Simulation summary

## Sc₈C₅F₃ (space group #115)
PBEsol results
shear modulus μ: 101 GPa
elastic modulus: 242 GPa

## ScHfCo₂Si₂ (space group #31)
r²SCAN results
shear modulus μ: 97 GPa
elastic modulus: 240 GPa

## BaCdO₂ (space group #152)
r²SCAN results
shear modulus μ: 18 GPa
elastic modulus: 50 GPa

## MgNbO3 (space group R3c)
r²SCAN results
shear modulus μ: 86 GPa
elastic modulus: 222 GPa

## Li₂TeF₆ (space group #162)
r²SCAN results
shear modulus μ: 35 GPa
elastic modulus: 88 GPa

## Zr₃SbO₈ (space group #1)
r²SCAN results
shear modulus μ: 45 GPa
elastic modulus: 110 GPa

## Sn(SO4)F2 (space group P21/c)
r2SCAN+rVV10 results
shear modulus μ: 21 GPa
elastic modulus: 52 GPa

## MnP-type iron arsenide
r²SCAN results
shear modulus μ: 87 GPa
elastic modulus: 200 GPa